AlY₂InN₄ (space group #156) was studied in LDA (remark: doubtful), where its m_h* (harmonic average over directions) equals 1.808 mₑ. Within GLLB-SC, a free-standing 2D crystal of PtZrS₂Se₂ (+0.75% biaxial strain in its plane) is found to have a m_h* (harmonic average over directions) of 0.632 mₑ.